Computed values

polar orthorhombic (Pca21) ZrO2 with Si on 6.25% of the cation sites, (111) film at -1% biaxial strain, one quasi-random Zr30Si2O64 cell by DFT-LDA (remark: not checked against measurements) => tr(ε^S)/3 (static, relative) 27.9, clamped out-of-plane dielectric constant of the film (static) 29.1, average high-frequency dielectric constant ε_∞ 5.38, low-frequency dielectric constant along [100], the long axis, at constant strain 20.1, constant-strain static dielectric constant, b-axis component 28.7, static dielectric constant parallel to the polarization axis c at constant strain 34.9
monoclinic ZrO2 of space group P21/c doped with Gd at a 3.12% cation-site fraction and F at a 1.56% anion-site fraction, 0 GPa, Zr31GdO63F quasirandom supercell, single configuration by DFT-LDA => tr(ε^S)/3 (static, relative) 19.3, smallest principal component of the clamped static dielectric tensor 15.9, intermediate principal static dielectric constant (strain-clamped) 20.2, highest principal static k value at fixed strain 21.9
monoclinic HfO2, space group P21/c, with Ce substituted on 6.25% of the cation sublattice, in-plane lattice fixed to the polar phase's (001) plane at -3% biaxial strain, most stable orientation of this phase, one Hf30Ce2O64 special quasirandom structure by DFT (PBEsol) (remark: not checked against measurements) => tr(ε^S)/3 (static, relative) 18.1, ε_⊥ at constant strain (long axis ∥ film normal, twofold axis in the film plane) 15.8, average high-frequency dielectric constant ε_∞ 5.16, smallest principal component of the clamped static dielectric tensor 15.5, intermediate principal static dielectric constant (strain-clamped) 18.7, highest principal static k value at fixed strain 20.2
Ca-doped tetragonal (P42/nmc) HfO2 with Ca on 6.25% of cation sites and compensating vacancies on 3.12% of O sites, in-plane lattice fixed to the polar phase's (001) plane at -2% biaxial strain, most stable orientation of this phase, one Hf30Ca2O62 special quasirandom structure by DFT (PBEsol) (remark: the same calculation in r2SCAN+rVV10 missed its lab check; the tetragonal cell is distorted, and is tetragonal only on average) => tr(ε^S)/3 (static, relative) 25.9, out-of-plane static permittivity at fixed strain, fourfold axis in plane 27.9, smallest principal component of the clamped static dielectric tensor 24.0, intermediate principal static dielectric constant (strain-clamped) 24.5, highest principal static k value at fixed strain 29.0
perovskite CaTiO3 with 1 Mg and 2 Ta both substituting for Ti per 8 formula units, stress-free P1 cell, most stable ordering found, pseudocubic frame with a ≤ b ≤ c, single-domain state at 0 K, strain held fixed by DFT (PBEsol) (remark: the same calculation in r2SCAN+rVV10 missed its lab check; the cell is polar, so this may be a frozen ferroelectric's response; r2SCAN+rVV10 overestimates undoped CaTiO3's permittivity) => orientationally averaged static dielectric constant 119, static relative permittivity along the a axis 138, static κ along the b axis 159, static dielectric constant along c 59.3
tetragonal P42/nmc ZrO2 with Gd and Nb substituting 3.12% and 3.12% of the cations, respectively, 0 GPa, Zr30GdNbO64 quasirandom supercell, single configuration by DFT (PBEsol) (remark: the same calculation in r2SCAN+rVV10 missed its lab check) => tr(ε^S)/3 (static, relative) 51.6, smallest principal component of the clamped static dielectric tensor 20.4, intermediate principal static dielectric constant (strain-clamped) 63.9, highest principal static k value at fixed strain 70.3
(Al, Nb) co-doped monoclinic HfO2 (P21/c) with 6.25% Al and 6.25% Nb on the cation sites, in-plane lattice fixed to the polar phase's (001) plane at +2% biaxial strain, most stable orientation of this phase, one Hf28Al2Nb2O64 special quasirandom structure by DFT (PBEsol) (remark: not checked against measurements) => tr(ε^S)/3 (static, relative) 19.3, low-frequency clamped dielectric constant normal to the film, long and twofold axes in-plane 21.9, average high-frequency dielectric constant ε_∞ 5.00, smallest principal component of the clamped static dielectric tensor 16.2, intermediate principal static dielectric constant (strain-clamped) 19.7, highest principal static k value at fixed strain 22.0
rutile-type TiO2 with 1 Al on the Ti sublattice and 1 F on the O sublattice per 8-formula-unit cell, most stable configuration found, (110)-oriented film coherently strained on SnO2, P1 symmetry, axes of the ideal rutile cell with a ≤ b, monodomain, 0 K, fixed strain by r2SCAN+rVV10 with PBEsol's Born charges and ε∞ (remark: this method missed its lab check; the cell is polar, so this may be a frozen ferroelectric's response; undoped rutile TiO2 comes out much too soft) => orientationally averaged static dielectric constant 53.7, out-of-plane static κ 40.3, static relative permittivity along the a axis 65.7, static κ along the b axis 55.8, static dielectric constant along c 39.6
polar orthorhombic (Pca21) HfO2 with Mg on 6.25% of the cation sites and compensating vacancies on 3.12% of the O sites, (111) film at 0% biaxial strain, one quasi-random Hf30Mg2O62 cell by r2SCAN+rVV10 (remark: not checked against measurements) => tr(ε^S)/3 (static, relative) 20.6, clamped out-of-plane dielectric constant of the film (static) 21.1, average high-frequency dielectric constant ε_∞ 4.59, low-frequency dielectric constant along [100], the long axis, at constant strain 18.2, constant-strain static dielectric constant, b-axis component 21.5, static dielectric constant parallel to the polarization axis c at constant strain 22.1
polar orthorhombic (Pca21) Hf0.5Zr0.5O2 with Sc on 6.25% of the cation sites and compensating vacancies on 1.56% of the O sites, (111) film at -1% biaxial strain, one quasi-random Hf15Zr15Sc2O63 cell by r2SCAN meta-GGA (remark: not checked against measurements) => tr(ε^S)/3 (static, relative) 22.6, clamped out-of-plane dielectric constant of the film (static) 22.9, average high-frequency dielectric constant ε_∞ 4.83, low-frequency dielectric constant along [100], the long axis, at constant strain 19.7, constant-strain static dielectric constant, b-axis component 23.8, static dielectric constant parallel to the polarization axis c at constant strain 24.2
monoclinic Hf0.5Zr0.5O2, space group P21/c, with Ge substituted on 6.25% of the cation sublattice, in-plane lattice fixed to the polar phase's (001) plane at -2% biaxial strain, most stable orientation of this phase, one Hf15Zr15Ge2O64 special quasirandom structure by r2SCAN meta-GGA (remark: not checked against measurements) => tr(ε^S)/3 (static, relative) 18.5, ε_⊥ at constant strain (long axis ∥ film normal, twofold axis in the film plane) 15.7, average high-frequency dielectric constant ε_∞ 4.71, smallest principal component of the clamped static dielectric tensor 15.5, intermediate principal static dielectric constant (strain-clamped) 19.8, highest principal static k value at fixed strain 20.2
vacancy-compensated Sr-doped Pca2₁ ZrO2, Sr on 3.12% of cation sites and vacancies on 1.56% of O sites, (111) film, -1% biaxial strain, one Zr31SrO63 SQS by DFT (PBEsol) (remark: not checked against measurements) => tr(ε^S)/3 (static, relative) 25.8, clamped out-of-plane dielectric constant of the film (static) 27.0, average high-frequency dielectric constant ε_∞ 5.45, low-frequency dielectric constant along [100], the long axis, at constant strain 22.2, constant-strain static dielectric constant, b-axis component 27.2, static dielectric constant parallel to the polarization axis c at constant strain 28.0
Sr-doped tetragonal (P42/nmc) Hf0.5Zr0.5O2 with Sr on 3.12% of cation sites and compensating vacancies on 1.56% of O sites, in-plane lattice fixed to the polar phase's (001) plane at -3% biaxial strain, most stable orientation of this phase, one Zr16Hf15SrO63 special quasirandom structure by r2SCAN meta-GGA (remark: the same calculation in r2SCAN+rVV10 missed its lab check; the tetragonal cell is distorted, and is tetragonal only on average; the atoms moved further after the cell was relaxed, which leaves some stress) => tr(ε^S)/3 (static, relative) 34.8, out-of-plane static permittivity at constant strain, with the four-fold axis perpendicular to the film 21.1, smallest principal component of the clamped static dielectric tensor 21.1, intermediate principal static dielectric constant (strain-clamped) 39.5, highest principal static k value at fixed strain 43.8
vacancy-compensated Mg-doped Pca2₁ HfO2, Mg on 3.12% of cation sites and vacancies on 1.56% of O sites, (111) film, +3% biaxial strain, one Hf31MgO63 SQS by r2SCAN meta-GGA (remark: not checked against measurements) => tr(ε^S)/3 (static, relative) 27.0, clamped out-of-plane dielectric constant of the film (static) 23.6, average high-frequency dielectric constant ε_∞ 4.60, low-frequency dielectric constant along [100], the long axis, at constant strain 20.2, constant-strain static dielectric constant, b-axis component 29.6, static dielectric constant parallel to the polarization axis c at constant strain 31.4
HfO2:Sn (Pca2₁, Sn on 6.25% of cation sites), 0 GPa, Hf30Sn2O64 quasirandom supercell, single configuration by r2SCAN meta-GGA => tr(ε^S)/3 (static, relative) 21.7, low-frequency dielectric constant along [100], the long axis, at constant strain 18.9, constant-strain static dielectric constant, b-axis component 23.5, static dielectric constant parallel to the polarization axis c at constant strain 22.9
monoclinic ZrO2, space group P21/c, with Sn substituted on 37.5% of the cation sublattice, 0 GPa, Zr20Sn12O64 quasirandom supercell, single configuration by r2SCAN meta-GGA (remark: the monoclinic phase is strongly distorted) => tr(ε^S)/3 (static, relative) 21.4, smallest principal component of the clamped static dielectric tensor 15.2, intermediate principal static dielectric constant (strain-clamped) 21.3, highest principal static k value at fixed strain 27.8
tetragonal (P42/nmc) HfO2 with La on 6.25% of the cation sites and Nb on 6.25% of the cation sites, stress-free, one quasi-random Hf28La2Nb2O64 cell by HSE06 hybrid DFT (remark: the same calculation in r2SCAN+rVV10 missed its lab check; the tetragonal cell is distorted, and is tetragonal only on average) => tr(ε^S)/3 (static, relative) 38.3, smallest principal component of the clamped static dielectric tensor 21.1, intermediate principal static dielectric constant (strain-clamped) 40.6, highest principal static k value at fixed strain 53.3
polar orthorhombic (Pca21) Hf0.5Zr0.5O2 with Al on 6.25% of the cation sites, Ga on 6.25% of the cation sites and compensating vacancies on 3.12% of the O sites, stress-free, one quasi-random Hf14Zr14Al2Ga2O62 cell by HSE06 hybrid DFT (remark: the polar phase is strongly distorted) => tr(ε^S)/3 (static, relative) 23.9, low-frequency dielectric constant along [100], the long axis, at constant strain 19.5, constant-strain static dielectric constant, b-axis component 25.2, static dielectric constant parallel to the polarization axis c at constant strain 27.1
(Ca, Mo) co-doped monoclinic ZrO2 (P21/c) with 3.12% Ca and 3.12% Mo on the cation sites, 0 GPa, Zr30CaMoO64 quasirandom supercell, single configuration by r2SCAN meta-GGA => tr(ε^S)/3 (static, relative) 20.9, smallest principal component of the clamped static dielectric tensor 16.9, intermediate principal static dielectric constant (strain-clamped) 22.0, highest principal static k value at fixed strain 23.8
Hf0.5Zr0.5O2 with the monoclinic P21/c structure, Al acceptors on 12.5% of the cation sublattice, O-site vacancies (3.12%) providing charge compensation, 0 GPa, Hf14Zr14Al4O62 quasirandom supercell, single configuration by DFT (PBEsol) => tr(ε^S)/3 (static, relative) 19.0, smallest principal component of the clamped static dielectric tensor 16.3, intermediate principal static dielectric constant (strain-clamped) 20.0, highest principal static k value at fixed strain 20.7
Zr:HfO2, tetragonal P42/nmc, 50% cation-site substitution, dopants ordered into adjacent cation planes in turn perpendicular to the polar-phase b axis, Hf16Zr16O64 supercell, zero stress by DFT (PBEsol) (remark: the same calculation in r2SCAN+rVV10 missed its lab check; functionals disagree widely) => tr(ε^S)/3 (static, relative) 63.8, smallest principal component of the clamped static dielectric tensor 18.8, intermediate principal static dielectric constant (strain-clamped) 84.3, highest principal static k value at fixed strain 88.2
tetragonal P42/nmc ZrO2 with Sc and Ta substituting 3.12% and 3.12% of the cations, respectively, 0 GPa, Zr30ScTaO64 quasirandom supercell, single configuration by DFT-LDA (remark: the same calculation in r2SCAN+rVV10 missed its lab check; functionals disagree widely) => tr(ε^S)/3 (static, relative) 44.2, smallest principal component of the clamped static dielectric tensor 20.7, intermediate principal static dielectric constant (strain-clamped) 55.6, highest principal static k value at fixed strain 56.2
monoclinic (P21/c) HfO2 with Nd on 12.5% of the cation sites and compensating vacancies on 3.12% of the O sites, stress-free, one quasi-random Hf28Nd4O62 cell by DFT (PBEsol) => tr(ε^S)/3 (static, relative) 18.7, smallest principal component of the clamped static dielectric tensor 16.0, intermediate principal static dielectric constant (strain-clamped) 19.2, highest principal static k value at fixed strain 20.8
Al-substituted rutile TiO2 with interstitial hydrogen (8-f.u. supercell, 1 Al_Ti, 1 H_i), most stable ordering in the search, (110) layer under 0% equibiaxial strain, P1 phase, a ≤ b along the ideal rutile axes, evaluated for one domain at constant strain and 0 K by DFT (PBEsol) (remark: the same calculation in r2SCAN+rVV10 missed its lab check; the cell is polar, so this may be a frozen ferroelectric's response; undoped rutile TiO2 comes out much too soft) => orientationally averaged static dielectric constant 120, out-of-plane static κ 96.4, static relative permittivity along the a axis 85.1, static κ along the b axis 97.0, static dielectric constant along c 178
HfO2 with the monoclinic P21/c structure, Be acceptors on 3.12% of the cation sublattice, O-site vacancies (1.56%) providing charge compensation, in-plane lattice fixed to the polar phase's (001) plane at 0% biaxial strain, most stable orientation of this phase, one Hf31BeO63 special quasirandom structure by r2SCAN+rVV10 (remark: not checked against measurements) => tr(ε^S)/3 (static, relative) 17.1, ε_⊥ at constant strain (long axis ∥ film normal, twofold axis in the film plane) 14.5, average high-frequency dielectric constant ε_∞ 4.53, smallest principal component of the clamped static dielectric tensor 14.2, intermediate principal static dielectric constant (strain-clamped) 18.5, highest principal static k value at fixed strain 18.7
Hf0.5Zr0.5O2:Sn (Pca2₁, Sn on 6.25% of cation sites), 0 GPa, Hf15Zr15Sn2O64 quasirandom supercell, single configuration by DFT-LDA => tr(ε^S)/3 (static, relative) 22.5, low-frequency dielectric constant along [100], the long axis, at constant strain 19.8, constant-strain static dielectric constant, b-axis component 24.5, static dielectric constant parallel to the polarization axis c at constant strain 23.3
rutile TiO2 with 1 Ga for Ti and 1 interstitial Li in 8 formula units, lowest arrangement found, stress-free, space group P-1, the ideal rutile cell's axes a ≤ b, single domain at 0 K and fixed strain by DFT-LDA (remark: the same calculation in r2SCAN+rVV10 missed its lab check; functionals disagree over twofold along one direction; undoped rutile TiO2 comes out much too soft) => orientationally averaged static dielectric constant 106, static relative permittivity along the a axis 83.3, static κ along the b axis 124, static dielectric constant along c 110
12.5 cat% Y-doped polar orthorhombic HfO2 (Pca21) with charge-compensating vacancies on 3.12% of the oxygen sites and dopants sequentially filling neighboring cation layers perpendicular to the c axis, Hf28Y4O62 supercell, zero stress by DFT-LDA (remark: a more distorted form of the stress-free polar phase is lower) => tr(ε^S)/3 (static, relative) 21.4, low-frequency dielectric constant along [100], the long axis, at constant strain 18.9, constant-strain static dielectric constant, b-axis component 22.4, static dielectric constant parallel to the polarization axis c at constant strain 22.9
tetragonal P42/nmc ZrO2 with Gd and Nb substituting 12.5% and 12.5% of the cations, respectively, 0 GPa, Zr24Gd4Nb4O64 quasirandom supercell, single configuration by DFT-LDA (remark: the same calculation in r2SCAN+rVV10 missed its lab check) => tr(ε^S)/3 (static, relative) 35.5, smallest principal component of the clamped static dielectric tensor 25.6, intermediate principal static dielectric constant (strain-clamped) 38.2, highest principal static k value at fixed strain 42.7
polar orthorhombic (Pca21) ZrO2, (001) growth plane, 0% biaxial strain by DFT-LDA (remark: not checked against measurements) => tr(ε^S)/3 (static, relative) 24.5, clamped out-of-plane dielectric constant of the film (static) 25.5, average high-frequency dielectric constant ε_∞ 5.50, low-frequency dielectric constant along [100], the long axis, at constant strain 21.3, constant-strain static dielectric constant, b-axis component 26.8, static dielectric constant parallel to the polarization axis c at constant strain 25.5
(In, F) co-substituted perovskite SrTiO3 (1 In on Ti sites and 1 F on O sites per 4 formula units), stress-free P1 cell, most stable ordering found, pseudocubic frame with a ≤ b ≤ c, single-domain state at 0 K, strain held fixed by DFT (PBEsol) (remark: the same calculation in r2SCAN+rVV10 missed its lab check; the cell is polar, so this may be a frozen ferroelectric's response; omits the quantum motion that keeps real SrTiO3 non-polar) => orientationally averaged static dielectric constant 62.5, static relative permittivity along the a axis 105, static κ along the b axis 39.2, static dielectric constant along c 43.7
monoclinic (P21/c) Hf0.5Zr0.5O2 with Al on 6.25% of the cation sites and compensating vacancies on 1.56% of the O sites, clamped to the polar phase's (001) plane at 0% biaxial strain, in its own lowest orientation, one quasi-random Hf15Zr15Al2O63 cell by r2SCAN+rVV10 (remark: not checked against measurements) => tr(ε^S)/3 (static, relative) 18.2, ε_⊥ at constant strain (long axis ∥ film normal, twofold axis in the film plane) 15.5, average high-frequency dielectric constant ε_∞ 4.65, smallest principal component of the clamped static dielectric tensor 15.1, intermediate principal static dielectric constant (strain-clamped) 19.2, highest principal static k value at fixed strain 20.1